| compound | space group | case | method | remark | result |
|---|---|---|---|---|---|
| MgCuSTe | P4/mmm | at 1.5 GPa | PBEsol | doubtful | reflectance at 589 nm 15.79 % |
| rhombohedral Rh₃Sn₄ | #166 | - | r²SCAN | - | reflectance at 589 nm 56.36 %; n at 589 nm 2.395; absorption index k at 589 nm 3.229; n at 193 nm 1.393; absorption index k at 193 nm 2.562 |
| stillwellite-type strontium borophosphate | #154 | - | HSE06+BSE | - | reflectance at 589 nm 6.987 %; n at 589 nm 1.719 |
| monoclinic Pt₂Cu₃Au₃ | #6 | Pm ordered phase, 33% dissimilar pairs | PBEsol | - | reflectance at 589 nm 67.55 %; n at 589 nm 1.774; absorption index k at 589 nm 3.764; absorption index k at 193 nm 1.621 |
| orthorhombic MnB₄ (manganese tetraboride) | #58 | +1.5% uniaxial deformation along [100] | r²SCAN | - | reflectance at 589 nm 39.43 %; n at 589 nm 3.812; absorption index k at 589 nm 1.420; n at 193 nm 2.089; absorption index k at 193 nm 1.934 |
| NbPt2Se6 | C2/m | - | rev-vdW-DF2 | - | reflectance at 589 nm 47.23 %; n at 589 nm 3.771; absorption index k at 589 nm 2.413; n at 193 nm 1.591; absorption index k at 193 nm 1.774 |
| orthorhombic NiCu₃ | #25 | - | r²SCAN | - | reflectance at 589 nm 65.27 %; n at 589 nm 2.193; absorption index k at 589 nm 3.881; n at 193 nm 1.010; absorption index k at 193 nm 1.731 |
| Fe5Al3 | Cmmm | - | PBEsol | - | reflectance at 589 nm 57.78 %; n at 589 nm 3.260; n at 193 nm 1.839 |